Calculated properties

When LaMnSi (No. 129) is calculated with r2SCAN, the elastic constant (C11) is 139 GPa, the elastic constant (C12) is 27.2 GPa, the elastic constant (C13) is 41.2 GPa, the elastic constant (C33) is 71.3 GPa, the elastic constant (C44) is 40.5 GPa and the elastic constant (C66) is 54.7 GPa. We ran r2SCAN+rVV10 on C₃H₁₀CdNO₇P (No. 9) and found that its elastic constant (C11) is 47.7 GPa, its elastic constant (C12) is 23.0 GPa, its elastic constant (C13) is 24.8 GPa, its elastic constant (C22) is 61.0 GPa, its elastic constant (C23) is 33.9 GPa and its elastic constant (C33) is 72.4 GPa. We ran r2SCAN on CaLaMgNbO6 (Cm) and found that its elastic constant (C11) is 254 GPa, its elastic constant (C12) is 85.0 GPa, its elastic constant (C13) is 105 GPa, its elastic constant (C22) is 267 GPa, its elastic constant (C23) is 91.3 GPa and its elastic constant (C33) is 290 GPa. When Y₂Ni₂Al (No. 15) is calculated with r2SCAN, the elastic constant (C46) is 1.0 GPa. When Co₃Ir₅ (No. 15) is calculated with r2SCAN, the elastic constant (C46) is 11.6 GPa. When La₂MgPd₃Si₄ (No. 115) is calculated with r2SCAN, the elastic constant (C11) is 189 GPa, the elastic constant (C12) is 57.3 GPa, the elastic constant (C13) is 85.9 GPa, the elastic constant (C33) is 166 GPa, the elastic constant (C44) is 68.5 GPa and the elastic constant (C66) is 43.8 GPa. When YSi3 (Cmcm) is calculated with r2SCAN, the elastic constant (C11) is 148 GPa, the elastic constant (C12) is 55.9 GPa, the elastic constant (C13) is 52.7 GPa, the elastic constant (C22) is 167 GPa, the elastic constant (C23) is 49.1 GPa and the elastic constant (C33) is 192 GPa. When Ba₂YInO₅ (No. 36) is calculated with r2SCAN, the elastic constant (C44) is 51.1 GPa, the elastic constant (C55) is 28.7 GPa and the elastic constant (C66) is 51.9 GPa. When HgBeS₂ (No. 33) is calculated with r2SCAN, the elastic constant (C44) is 30.5 GPa, the elastic constant (C55) is 28.0 GPa and the elastic constant (C66) is 34.3 GPa. When BaSr₁₁Al₄O₁₆F₄ (No. 89) is calculated with r2SCAN, the elastic constant (C11) is 158 GPa, the elastic constant (C12) is 63.2 GPa, the elastic constant (C13) is 65.0 GPa, the elastic constant (C33) is 205 GPa, the elastic constant (C44) is 70.5 GPa and the elastic constant (C66) is 60.2 GPa. When C₃H₃KO₃ (No. 14) is calculated with r2SCAN+rVV10, the elastic constant (C44) is 7.8 GPa, the elastic constant (C55) is 5.6 GPa, the elastic constant (C66) is 5.1 GPa, the elastic constant (C15) is 3.2 GPa, the elastic constant (C25) is 1.1 GPa and the elastic constant (C35) is 6.1 GPa. When NbWMo2B4 (Amm2) is calculated with r2SCAN, the elastic constant (C11) is 572 GPa, the elastic constant (C12) is 195 GPa, the elastic constant (C13) is 206 GPa, the elastic constant (C22) is 536 GPa, the elastic constant (C23) is 209 GPa and the elastic constant (C33) is 542 GPa.